{"formula": "*MoCl5 → *MoCl4 + *Cl on Mo(321) predosed with hydrogen to 10.8 atoms nm⁻²", "case": "supercell area of 1.11 nm²", "xc": "r²SCAN+rVV10//rev-vdW-DF2", "remark": "the same calculation in rev-vdW-DF2 missed its lab check on clean surfaces' barriers; the saddle has no imaginary mode on a rigid slab; the layer rearranges into a higher form than its reference, and a lower one may exist; the clean surface was searched harder than the layer; the clean surface's value is doubtful; further bonds break past the saddle", "energy of the transition state less that on the clean surface, both relative to the gas [eV]": 2.05}
{"formula": "reaction CH3OH* → CH3* + OH* on Ir(211) precovered with 1.6 hfac per nm²", "case": "1.82 nm² cell, hfac: hexafluoroacetylacetonate", "xc": "rev-vdW-DF2", "remark": "this method missed its lab check on clean surfaces' barriers; the clean surface's cell may differ in width", "energy of the transition state less that on the clean surface, both relative to the gas [eV]": -0.45}
{"formula": "reaction AlH(CH3)2* → AlH(CH3)* + CH3* on Al-terminated RuAl(100) precovered with 2.5 acac per nm²", "case": "1.61 nm² cell, acac: acetylacetonate", "xc": "optB88-vdW//rev-vdW-DF2", "remark": "the same calculation in rev-vdW-DF2 missed its lab check on clean surfaces' barriers; the layer rearranges into a higher form than its reference, and a lower one may exist; the clean surface's cell may differ in width", "energy of the transition state less that on the clean surface, both relative to the gas [eV]": 0.83}
{"formula": "reaction Rh(C2H4)2(Cp)* → Rh(C2H4)2* + (Cp)* on Rh(111) precovered with 3.8 NH per nm²", "case": "supercell area of 1.57 nm²", "xc": "r²SCAN+rVV10//rev-vdW-DF2", "remark": "the same calculation in rev-vdW-DF2 missed its lab check on clean surfaces' barriers; the energy of spin polarization is rev-vdW-DF2's; the clean surface's value is doubtful; only an estimate, as no saddle converged; the slab's lower magnetic state isn't used", "energy of the transition state less that on the clean surface, both relative to the gas [eV]": 0.92}
{"formula": "the reaction N2H4* → 2 NH2* on Ru(0001) precovered with 1.3 chd per nm²", "case": "1.59 nm² cell, chd: 1,3-cyclohexadiene", "xc": "optB88-vdW//rev-vdW-DF2", "remark": "the same calculation in rev-vdW-DF2 missed its lab check on clean surfaces' barriers; the search may have missed a lower arrangement of the layer; the clean surface's cell may differ in width", "energy of the transition state less that on the clean surface, both relative to the gas [eV]": 0.30}
{"formula": "dissociation SiH3N(CH3)2* → SiH2N(CH3)2* + H* on the mixed Ni/Si-terminated NiSi(111) surface precovered with 1.9 dmap per nm²", "case": "1.54 nm² cell, dmap: 1-dimethylamino-2-propoxide", "xc": "rev-vdW-DF2", "remark": "this method missed its lab check on clean surfaces' barriers; the layer has a lower arrangement that the search missed; it binds differently on the clean surface; the clean surface's cell may differ in width; the clean surface's value is doubtful", "energy of the transition state less that on the clean surface, both relative to the gas [eV]": 0.24}
{"formula": "reaction Co(Me-amd)2* → Co(CH3NC(CH3)NCH2)(Me-amd)* + H* on Co/Si-terminated CoSi(100) precovered with 2.6 Me-amd per nm²", "case": "1.56 nm² cell, Me-amd: N,N'-dimethylacetamidinate", "xc": "RPBE//rev-vdW-DF2", "remark": "the surface itself rearranges; the layer rearranges into a higher form than its reference, and a lower one may exist; the clean surface was searched harder than the layer; it binds differently on the clean surface", "energy of the transition state less that on the clean surface, both relative to the gas [eV]": 5.51}
{"formula": "the reaction CH3CH(CH2)CH3* → CH3C(CH2)CH3* + H* on Al-terminated Al3Ta(110) precovered with 17.2 Al per nm²", "case": "1.4 nm² cell", "xc": "r²SCAN+rVV10//rev-vdW-DF2", "remark": "the same calculation in rev-vdW-DF2 missed its lab check on clean surfaces' barriers; it binds differently on the clean surface", "energy of the transition state less that on the clean surface, both relative to the gas [eV]": 0.32}